Co4PdNi3(010) slab (space group C2/m), thickness t = 6.3 Å by r2SCAN -> calculated band gap 0.00 eV